Q: What does HISS give for the (010) surface plane of Mg2RaS3 (Immm) (5.2 Å film)?
A: The valence band maximum below the vacuum level is 6.29 eV.

Task: estimate the GAM result for AgLi2AsS4 (I-42m).
Answer: electron band mass 0.74 mₑ

Q: What does r2SCAN+D4 give for a P-for-Te substitution in Cd8S5SeTe2 (Pmm2) (1 in 4) (remark: doubtful: the moment doesn't fit the electron count, so bands are partly filled on this k-mesh)?
A: The total spin magnetic moment of the cell is 0.847 Bohr magnetons and the largest single-site spin moment (m_max) is 0.221 Bohr magnetons.

Task: estimate the r2SCAN+rVV10 result for a Sb-for-Ca substitution in pyrochlore calcium pyrotantalate (1 in 8).
Answer: calculated largest eigenvalue gap in the neighborhood of the Fermi level 2.020 eV and calculated E_gap (HOMO-LUMO) 0.000 eV

Q: What does r²SCAN give for SnPb2STe2 (P-3m1)?
A: The formation energy from the elements is -0.47 eV/atom.

Q: What does PBEsol give for a slab model of the (110) surface of Cd2Sr (about 11 Å thick, with Zn for the outermost Cd)?
A: The electron work function is 3.10 eV.

Task: estimate the PBEsol result for an Ir-for-W substitution in WO3 (tungstic oxide) (P-421m) (1 in 8) (remark: doubtful: the moment doesn't fit the electron count, so bands are partly filled on this k-mesh).
Answer: total spin magnetic moment of the cell 2.333 Bohr magnetons and largest single-site spin moment (m_max) 0.738 Bohr magnetons

Q: What does vdW-DF2 give for an Ag-for-Ti substitution in NiTi3Zr3Sb2 (P31m) (1 in 9) (remark: doubtful: it includes the strain energy of another functional's geometry)?
A: The substitution energy is 0.65 eV.

Task: estimate the PET-OMAD-S (machine-learned potential) result for a neutral Pt-on-Al antisite (next to 8 Rh) in Rh3PtAl4 (P4/mmm) (32-atom cell, from the pure elements) (remark: doubtful: it relaxed to a cell whose proportions differ from the given one's by over 8%).
Answer: formation energy 2.03 eV

Task: estimate the optB88-vdW result for the (110) surface plane of MoTi3 (Imma) (9.0 Å film).
Answer: density of states N(E) averaged over approximately EF ± 0.2 eV 1.478 states/eV per atom

Q: What does PET-OMAD-S (machine-learned potential) give for Nb4TaGe3 (I4/mcm) (remark: without LO-TO splitting)?
A: The highest phonon wavenumber at q = 0 (without LO–TO splitting) is 296 cm-1.

Task: estimate the r²SCAN result for Nb3Mn2Ru (P4/mmm).
Answer: lattice constant a 3.082 Å and cell length c 9.302 Å

Q: What does PBE0-1/3 give for a P-for-C substitution (site 4 of 8) in TiSi3C4 (P3m1) (12.5% P) (remark: doubtful: the moment doesn't fit the electron count, so bands are partly filled on this k-mesh)?
A: The calculated largest eigenvalue gap in the neighborhood of the Fermi level is 0.977 eV, the calculated E_gap (HOMO-LUMO) is 0.000 eV, the total spin magnetic moment of the cell is 0.519 Bohr magnetons and the largest single-site spin moment (m_max) is 0.132 Bohr magnetons.

Task: estimate the r²SCAN result for PtRhMo2 (P4/mmm).
Answer: density of states N(E) averaged over approximately EF ± 0.4 eV 0.684 states/eV per atom

Q: What does LDA give for the (010) surface plane of Cd5S2SeTe2 (Cm) (6.5 Å film) (remark: doubtful: it includes the strain energy of another functional's geometry)?
A: The surface energy σ is 0.42 J/m2.

Task: estimate the LDA result for a neutral Sn-site vacancy (next to 3 Si and 1 Sn) in Si7Ge4Sn3 (Cm) (42-atom cell, from the pure elements) (remark: doubtful: it includes the strain energy of another functional's geometry).
Answer: formation energy 2.75 eV

Task: estimate the LDA result for a neutral Sn vacancy in AgAu3Sn (C2/c) (30-atom cell, from the pure elements) (remark: doubtful: it includes the strain energy of another functional's geometry).
Answer: formation energy 1.85 eV

Q: What does HSE06 give for the (11-20) surface plane of NiPdCo6 (P3m1) (5.0 Å film) (remark: doubtful: the run may have ended in a false, metastable or unconverged electronic or spin state)?
A: The magnetic moment per atom is 1.62 Bohr magnetons per atom.

Q: What does r2SCAN+rVV10 give for a N-for-O substitution (site 4 of 6) in MnRbO2 (P-1) (1 in 12) (remark: not the ground state)?
A: The total spin magnetic moment of the cell is 23 Bohr magnetons and the largest single-site spin moment (m_max) is 3.342 Bohr magnetons.

Task: estimate the MS-B86bl result for the (100) surface plane of Ti2Te3 (C2/m) (12.0 Å film).
Answer: density of states N(E) averaged over approximately EF ± 0.2 eV 0.625 states/eV per atom

Q: What does HSE06+D3 give for HfSnSe4 (P21/m)?
A: The average layer spacing d_avg is 6.375 Å.

Q: What does r2SCAN+D4 give for the (101) surface of Ca3Al2O6 (I4/mmm) (7.2 Å film)?
A: The CBM depth below vacuum is 1.78 eV.

Q: What does LDA give for a slab model of the (110) surface of SnVTi2 (about 12 Å thick (on the ordered crystal's own axes), with Pb for the outermost Sn)?
A: The calculated band-gap energy is 0.00 eV.

Q: What does r2SCAN+rVV10 give for a neutral Sr-site vacancy in RuSrP (P4/nmm) (24-atom cell, from the pure elements)?
A: The formation energy is 2.55 eV.

Q: What does HLE17 give for a La-for-Ti substitution in C11b PdTi2 (10% La)?
A: The density of states N(E) averaged over approximately EF ± 0.4 eV is 1.130 states/eV per atom.

Task: estimate the r2SCAN+SOC result for the (11-20) surface plane of InCuSc (P63/mmc) (4.5 Å film).
Answer: electron work function 4.18 eV

Q: What does SevenNet-0 (machine-learned potential) give for Al2Ba3Ge2 (Immm)?
A: The K0 is 29 GPa.

Q: What does r²SCAN give for a Sn-for-Se substitution in 2H-tantalum diselenide (P63/mmc) (1 in 16) (remark: doubtful: it includes the strain energy of another functional's geometry)?
A: The substitution energy is 2.60 eV.

Task: estimate the OFR2 result for a Mn-for-Si substitution in NiSi (nickel monosilicide) (Pmmn) (1 in 16) (remark: doubtful: it includes the strain energy of another functional's geometry).
Answer: substitution energy 0.69 eV

Q: What does MACE-MPA-0 (machine-learned potential) give for Ni3PtCo4 (R3m)?
A: The formation energy from the elements is 0.03 eV/atom.

Q: What does LDA give for the (100) surface plane of GaP (gallium(III) phosphide) (P42/mnm) (13.3 Å film)?
A: The CBM depth below vacuum is 4.26 eV.
Experiment gives GaP (F-43m) an electron affinity of 3.4 eV ((100) face, cleaned and annealed surface, UV photoemission).

Q: What does LAK give for Sc2Ge2O7 (scandium pyrogermanate) (Fd-3m)?
A: The calculated band-gap energy is 4.45 eV.